{"formula": "Ti2ZrHfSi4", "sg": "Pm, #6", "case": "+2.25% biaxial strain in the (010) plane", "xc": "PBEsol", "distance from hafnium to the furthest atom in its first coordination sphere [Å]": 2.909, "strain perpendicular to the (010) plane [%]": -1.698}
{"formula": "MoNbAs4", "sg": "Cm, #8", "case": "+1.2% uniaxial strain along [010]", "xc": "PBE", "density of states within about 0.2 eV of the Fermi energy [states/eV per atom]": 0.499, "strain energy [meV per atom]": 1.190, "uniaxial stress (tension positive) [GPa]": 1.736}
{"formula": "Zr3TaSi3Ge", "sg": "Pm, #6", "xc": "PET-MAD-S 1.6 (machine-learned potential)", "remark": "doubtful: the cells may differ in a second way, such as a distortion that only some of them made, so their differences needn't come from the stated change", "E_f [eV per atom]": -0.8}
{"formula": "HgF2", "sg": "Fm-3m", "xc": "RPBE", "C11 [GPa]": 118.4, "C12 [GPa]": 48.38, "C44 [GPa]": -2.68}